Formula; Symmetry; Case; Functional; Remark; Result
InGaZnO₄ in a low-density amorphous state at 4.75 g/cm³; -; "Zn atom (bonded to 4 O; 2.68 Å from the defect) at interstitial H (charge -1; as a hydroxyl; nearest metals Ga at 2.4 Å, In at 2.5 Å, Zn at 2.7 Å, In at 2.9 Å and In at 3.0 Å)"; LAK on r²SCAN geometries; "such values missed their lab check; a learned potential made the glass; metals trap two of the electrons, and in HSE06 such forms are almost never as stable as charge +1; the sign means little, as η is near 1"; quadrupole coupling C_Q of ⁶⁷Zn 28.9 MHz
the gas-phase oxidative addition W(CO)5 + CH3OH → WH(CH3O)(CO)5; -; -; transition-state theory with Eckart tunneling on ωB97M-V//ωB97X-D3(BJ); "this method missed its lab check on rates; may be far slower at low pressure"; "log10 of the rate constant in cm³ molecule⁻¹ s⁻¹ (100 °C, high-pressure limit) -23.3; log10 of the rate constant in cm³ molecule⁻¹ s⁻¹ (200 °C, high-pressure limit) -21.3; log10 of the rate constant in cm³ molecule⁻¹ s⁻¹ (300 °C, high-pressure limit) -20.0; log10 of the rate constant in cm³ molecule⁻¹ s⁻¹ (400 °C, high-pressure limit) -19.0"
substitutional B on one Si site 0.4 Å below the Si-terminated TaSi₂(101̄2) surface; -; B moves off-site on relaxation; r²SCAN+rVV10 on rescaled rev-vdW-DF2 geometries; the same calculation in rev-vdW-DF2 missed its lab check on pure metals; "substitution energy (B taken from gaseous BH3 minus 3/2 H2, Si returned to solid Si) -0.03 eV; segregation energy (from the like site 4.2 Å deep, negative if this site is favored) -0.58 eV"
monoclinic ZrO2; P21/c; C on O's site next to a vacancy of O, charge +1, spin 1/2, on the O site with 4 Zr at a mean 2.21 Å and the O site with 3 Zr at a mean 2.09 Å, about C1 symmetry, nucleus: O with 4 Zr at 2.14 to 2.34 Å, 2.67 Å from the atom with the most spin; r²SCAN on HSE06 geometries; this charge is never the stable one; "quadrupole coupling eQVzz/h of ¹⁷O -0.92 MHz; net spin on the atom (in its Voronoi cell) 0.065 electrons"
Si(100)-(2×1)-H phase with all dimers doubly occupied as H–Si–Si–H; -; "band of the C-C stretch of CH3 bonded to C (mixed with the rock of CH3 bonded to N; rock of CH3 bonded to C; one mode per cell) at the reacting site after the step Si-H* + Hf(NEtMe)4 → Si-NEtMe* + HfH(NEtMe)3, 1.2 nm² supercell"; rev-vdW-DF2; the product may have lower forms; mean length of the stretching bonds 1.526 Å
EtI adsorbed on bare TiN(100); -; molecular adsorption, coverage 0.86 nm⁻²; rev-vdW-DF2; the same calculation in r2SCAN+rVV10 missed its lab check; adsorption energy (negative if bound) -0.61 eV
gaseous AlBr3; -; -; HSE06-D3(BJ)//r²SCAN+rVV10; only r2SCAN+rVV10 has a lab check's verdict; dimerisation energy (per dimer, negative if bound) -1.35 eV
adsorbate-free Co(0001); -; "surface Co atom (bonded to 9 Co, and to 2 C of the adsorbate; 0.1 Å above the adsorbate-free surface's top heavy atom; one of 2 alike) beside reacted MgCp2 (split into C5H5Mg (on Co) and C5H5 (on Co)), adsorption density 1.19 nm⁻²"; r²SCAN on r²SCAN+rVV10 geometries; other products may be lower; "Bader charge of Co (ground state) 0.10 e; Bader charge of Co (with the core hole, counting its charge) -0.01 e; local spin moment of Co (ground state) 1.65 μB; local spin moment of Co (with the core hole) 0.40 μB"
reaction Ni(iPr-dad)2* → Ni(CH3CH(CH3)NCHCHNC(CH3)CH3)(iPr-dad)* + H* on Al/Ni-terminated NiAl(110) precovered with 12.2 Al per nm²; -; 1.64 nm² cell, iPr-dad: 1,4-diisopropyl-1,4-diazabutadiene; RPBE//rev-vdW-DF2; the reactant is unbound in this method, so this means little; activation barrier from the adsorbed reactant 0.88 eV
rock salt GaN with Ca on 12.5% of the cation sites and Ti on 12.5% of the cation sites; -; stress-free, one quasi-random Ga36Ca6Ti6N48 cell; r²SCAN+rVV10; -; "effective coordination number of N 4.1; mean bond length of N 2.033 Å"
hydrogen atom replacing tellurium in a free-standing 2H-MoTe₂ monolayer; -; -; r²SCAN+rVV10; such values missed their lab check; "transition level above valence band (+1/0) 0.21 eV; transition level below conduction band (+1/0) 0.97 eV; transition level relative to the vacuum level (+1/0) -4.87 eV; transition level above valence band (0/-1) 0.91 eV; transition level below conduction band (0/-1) 0.26 eV; transition level relative to the vacuum level (0/-1) -4.16 eV"
bare α-Al2O3(0001); -; reaction AlMe3 → AlMe2* + Me* (dissociative adsorption), 1.37 nm² surface cell; r²SCAN+rVV10; the path is probably at a poor site; "length of the new Al-O bond in the product 1.91 Å; length of the new C-Al bond in the product 1.96 Å"
reaction CH2C* → CH2* + C* on Si-terminated TiSi(210) (axes b < c < a); -; -; harmonic transition-state theory on rev-vdW-DF2; "this method missed its lab check on barriers; the surface itself rearranges"; log10 of the backward rate constant in s⁻¹ (300 °C, per site at unit coverages) 1.9
zinc-blende boron arsenide; -; interstitial Ta atom; DD-RSH-CAM; "a lower state may be missing; this method missed its lab check on levels"; "zero phonon line (hole capture at charge 0) 0.97 eV; relaxation energy (hole capture at charge 0) 0.06 eV; emission peak if radiative (hole capture at charge 0) 0.90 eV; emission width at 300 K (hole capture at charge 0) 0.13 eV"
gaseous BCl2(O2CH); -; name: dichloro(formato)borane; ωB97X-D3(BJ); -; "zero-point energy 0.844 eV; lowest harmonic wavenumber 61 cm-1; highest harmonic wavenumber 3100 cm-1"
α-cristobalite SiO2(101) with 4.9 single silanols per nm²; -; "N atom (in C6H20HfN3O3Sn; bonded to 2 C, Sn and Hf) of the adsorbed product of the step Sn-O-H* + Hf(NMe2)4 → Sn-O-Hf(NMe2)3* + HNMe2 (earlier: SnCl4 binds at O-H and loses Cl as HCl, then H2O replaces the grafted group's Cl with OH, releasing HCl (three times)), coverage 0.61 per nm²"; r²SCAN ΔSCF on r²SCAN+rVV10 geometries; "its lab check passed, but had no case like this; the product may have lower forms"; core-level N 1s binding energy (from the vacuum level of the adsorbate-free surface, calibrated to one measured line) 404.55 eV
AlN(101̄0) with one OH on each surface Al atom and one H on each surface N atom; -; "surface Al atom (bonded to 4 N; 2.6 Å below the surface's top heavy atom; one of 6 alike)"; r²SCAN ΔSCF on r²SCAN+rVV10 geometries; "its lab check passed, but had no case like this; the surface is metastable, as it has a lower form; its calibration, in a metal, may not carry over"; core-level Al 2p3/2 binding energy (from the vacuum level, calibrated to one measured line) 78.54 eV
gaseous La(SiH3)3; -; name: tris(silyl)lanthanum; ωB97M-V//ωB97X-D3(BJ); not checked against measurements; "vertical ionization energy 8.19 eV; adiabatic ionization energy (the cation is rearranged) 5.86 eV; vertical electron affinity 1.43 eV; adiabatic electron affinity 1.67 eV; anion vertical detachment energy 1.71 eV"
HfO₂ (amorphous); -; reaction Hf-O + H2 → Hf-H + H-O of one molecule with one Hf-O bond, for one 1.91 Å Hf–O bond selected for low product energy, attacked Hf coordinated by 6 O, leaving O by 2 Hf, Hf–O–Hf angle 140°; r²SCAN on r²SCAN+rVV10 geometries; "barely checked against measurements; a learned potential made the glass; other bonds change too; probably about 0.2 eV too low, to judge by coupled cluster on molecules; the search is unsure in glasses with a metal; includes the molecule's move from another atom, where it may react more easily; the attacked bond doesn't fully break"; activation barrier (from the molecule's lowest state beside the bond) 0.86 eV
dissociation of Zn(C₂H₅)(hfac)* into Zn(C₂H₅)* and hfac* on Rh(111); -; hfac: hexafluoroacetylacetonate; harmonic transition-state theory on r²SCAN+rVV10//rev-vdW-DF2; "the same calculation in rev-vdW-DF2 missed its lab check on barriers; the slab's lower magnetic state isn't used"; "log10 of the forward rate constant in s⁻¹ (200 °C) 9.2; log10 of the forward rate constant in s⁻¹ (300 °C) 9.9; log10 of the forward rate constant in s⁻¹ (400 °C) 10.3; log10 of the backward rate constant in s⁻¹ (300 °C, per site at unit coverages) 11.5; log10 of the reaction probability per collision from the gas (300 °C) 0.0"
β-silicon nitride; -; Al-on-Si substitution next to a N-site vacancy, charge -1, spin 1/2, on the N site with 3 Si at a mean 1.73 Å, about Cs symmetry, nucleus: N with 3 Si at 1.72 to 1.75 Å, 4.55 Å from the atom with the most spin; PBEsol on HSE06 geometries; -; "isotropic ¹⁴N hyperfine coupling a 28.0 MHz; axial ¹⁴N hyperfine coupling b (A∥ = a + 2b) 4.03 MHz; quadrupole coupling eQVzz/h of ¹⁴N -1.98 MHz; net spin on the atom (in its Voronoi cell) 0.085 electrons"
clean (110)-oriented RuAl surface; -; "surface Ru atom (bonded to H, 6 Al and 4 Ru, and to C and B of the adsorbate; 0.1 Å above the adsorbate-free surface's top heavy atom; one of 2 alike) beside intact adsorbed BMe3, adsorption density 1.00 nm⁻²"; r²SCAN ΔSCF on r²SCAN+rVV10 geometries; its lab check passed, but had no case like this; "core-level Ru 3d5/2 binding-energy shift (relative to the substrate's own line) 0.19 eV; initial-state part of the Ru 3d5/2 shift (relative to the substrate's own line) 0.28 eV; final-state (screening) part of the Ru 3d5/2 shift (relative to the substrate's own line) -0.09 eV"
W at the [12̄10](101̄3) STGB in hcp Ru (tilt axis [12̄10], boundary plane (101̄3)); -; solute at its minimum-energy site, area per solute 0.67 nm²; r²SCAN; -; "shortest W-Ru distance from the solute 2.72 Å; Bader charge of the W solute 0.89 e; Voronoi volume of the W solute 14.8 Å³"
layered hexagonal (held flat) GaN with Y on 16.7% of the cation sites; -; clamped to the wurtzite phase's (0001) plane at +2% biaxial strain, one quasi-random Ga40Y8N48 cell; GGA-PBEsol; not checked against measurements; energy relative to the wurtzite film 336.3 meV per formula unit